| crystal | space group | functional | enthalpy of formation [eV per atom] |
|---|---|---|---|
| Sn4PbTe5 | I4/m | PBEsol | -0.30 |